First-principles data

According to PBE, a nanosheet of GaTe has an ionization potential of 5.31 eV.
At the PBE level, a nanosheet of GeGaSbTe4 (isotropic in-plane strain of +1.2%) (remark: doubtful) shows an ionization potential of 5.08 eV.
According to r²SCAN+SOC, a nanosheet of GeSb2Se2Te2 (+0.75% uniaxial strain along the shortest lattice vector) (remark: doubtful) has an ionization potential of 6.00 eV.
According to r2SCAN, a sheet of GeBi2SeTe3 (remark: doubtful) has an ionization potential of 5.34 eV.
According to PBEsol, a nanosheet of MoSSe (remark: doubtful) has an ionization potential of 5.34 eV.
At the PBEsol level, a nanosheet of MoSe2 (lattice fixed to that of MoS2) shows an ionization potential of 5.20 eV.
At the revPBE+D3(BJ) level, a nanosheet of LaOBiS2 (isotropic in-plane strain of -1.6%) shows an ionization potential of 5.06 eV.
At the HSE06@PBE level, a sheet of Sb2SeTe2 (+0.8% biaxial strain in its plane) (remark: doubtful) shows an ionization potential of 5.08 eV.
At the PBEsol level, a nanosheet of InBiSe3 (ΔL/L0 = +3.6% along the in-plane direction orthogonal to a shortest lattice vector, other dimensions clamped) shows an ionization potential of 5.73 eV.
At the PBE level, a nanosheet of Bi2ZnTe4 (isotropic in-plane strain of +3.6%) shows an ionization potential of 5.34 eV.
At the optB88-vdW level, a sheet of HfZrSiGeTe8 shows an ionization potential of 4.29 eV.
According to PBE, a nanosheet of ordered W0.5Mo0.5S2 (isotropic in-plane strain of +0.75%) has an ionization potential of 5.72 eV.